{"formula": "monoclinic La2InSi2", "sg": "C2/m", "xc": "PBEsol", "ρ [g/cm^3]": 6.014, "mean distance to the closest neighbouring atom [Å]": 2.739, "lattice parameter a [Å]": 11.38, "b-axis lattice constant [Å]": 4.455, "length of lattice vector c [Å]": 11.10, "∠(a, c) of the conventional cell [deg]": 118.3}